First-principles data

RbIrS2 in R-3m was studied in SOGGA, where its elastic constant C13 equals 45.65 GPa, its elastic constant C33 equals 92.56 GPa, its elastic constant C44 equals 39.96 GPa, its Voigt-Reuss-Hill Poisson ratio ν_VRH equals 0.263, its longitudinal wave speed cL in a polycrystal equals 4.461 km s⁻¹ and its transverse acoustic velocity vT in polycrystalline form equals 2.531 km s⁻¹. Within rVV10, rhombohedral Sr₂SBr₂ in #166 is found to have an elastic constant C13 of 14.07 GPa, an elastic constant C33 of 28.53 GPa, an elastic constant C44 of 9.33 GPa and a Voigt-Reuss-Hill Poisson ratio ν_VRH of 0.278. Within PBEsol, rhombohedral TlGeI₃ in #148 is found to have an elastic constant C13 of 15.87 GPa, an elastic constant C33 of 25.86 GPa, an elastic constant C44 of 7.32 GPa, a Voigt-Reuss-Hill Poisson ratio ν_VRH of 0.378, a longitudinal wave speed cL in a polycrystal of 2.025 km s⁻¹ and a transverse acoustic velocity vT in polycrystalline form of 0.896 km s⁻¹. rhombohedral Ba₂AgP in #166 was studied in PBEsol, where its elastic constant C13 equals 17.86 GPa, its elastic constant C33 equals 31.05 GPa, its elastic constant C44 equals 16.19 GPa, its Voigt-Reuss-Hill Poisson ratio ν_VRH equals 0.281, its longitudinal wave speed cL in a polycrystal equals 2.945 km s⁻¹ and its transverse acoustic velocity vT in polycrystalline form equals 1.625 km s⁻¹. Within PBEsol, trigonal Al₂BPAs₂ in #156 is found to have an elastic constant C13 of 47.93 GPa, an elastic constant C33 of 210.2 GPa, an elastic constant C44 of 39.92 GPa, a Voigt-Reuss-Hill Poisson ratio ν_VRH of 0.273, an estimated Vickers hardness (empirical correlation) of 6.887 GPa and a longitudinal wave speed cL in a polycrystal of 6.395 km s⁻¹. Within PBEsol, tetragonal ordered Sc₀.₅Ga₀.₂₅Al₀.₂₅N in #82 is found to have an elastic constant C13 of 149.6 GPa, an elastic constant C33 of 187.2 GPa, an elastic constant C44 of 98.64 GPa, a Voigt-Reuss-Hill Poisson ratio ν_VRH of 0.349, a longitudinal wave speed cL in a polycrystal of 7.745 km s⁻¹ and a transverse acoustic velocity vT in polycrystalline form of 3.734 km s⁻¹. Within HISS+SOC, tetragonal NaAg₄Cl₅ in #139 is found to have an elastic constant C13 of 32.11 GPa, an elastic constant C33 of 61.12 GPa, an elastic constant C44 of 9.25 GPa, a Voigt-Reuss-Hill Poisson ratio ν_VRH of 0.378, a longitudinal wave speed cL in a polycrystal of 3.414 km s⁻¹ and a transverse acoustic velocity vT in polycrystalline form of 1.514 km s⁻¹. Within PBEsol, tetragonal Cr₂PtAu₅ in #139 is found to have an elastic constant C13 of 160.2 GPa, an elastic constant C33 of 206.2 GPa, an elastic constant C44 of 72.32 GPa, a maximum site-projected spin moment of 3.715 Bohr magnetons, a Voigt-Reuss-Hill Poisson ratio ν_VRH of 0.383 and a longitudinal wave speed cL in a polycrystal of 3.749 km s⁻¹. Within PBEsol, Ba2CaRuO6 in I4/m (remark: not the ground state) is found to have an elastic constant C13 of 76.10 GPa, an elastic constant C33 of 216.2 GPa, an elastic constant C44 of 19.93 GPa, a maximum site-projected spin moment of 1.005 Bohr magnetons, a Voigt-Reuss-Hill Poisson ratio ν_VRH of 0.349 and a longitudinal wave speed cL in a polycrystal of 5.422 km s⁻¹. Within LDA, trigonal Zn₂OCl₂ in #164 is found to have an elastic constant C13 of 17.90 GPa, an elastic constant C33 of 47.84 GPa, an elastic constant C44 of 8.80 GPa and a Voigt-Reuss-Hill Poisson ratio ν_VRH of 0.351. Within PBEsol, rhombohedral ordered Ca₂NBr₀.₅I₀.₅ in #166 is found to have an elastic constant C13 of 26.15 GPa, an elastic constant C33 of 102.6 GPa, an elastic constant C44 of 31.15 GPa, a Voigt-Reuss-Hill Poisson ratio ν_VRH of 0.234, a longitudinal wave speed cL in a polycrystal of 5.258 km s⁻¹ and a transverse acoustic velocity vT in polycrystalline form of 3.100 km s⁻¹. Within HSE06, trigonal SrMn₂Bi₂ in #164 (remark: not the ground state) is found to have an elastic constant C13 of 21.51 GPa, an elastic constant C33 of 63.96 GPa, an elastic constant C44 of 22.44 GPa, a maximum site-projected spin moment of 4.742 Bohr magnetons, a Voigt-Reuss-Hill Poisson ratio ν_VRH of 0.256 and a longitudinal wave speed cL in a polycrystal of 3.239 km s⁻¹.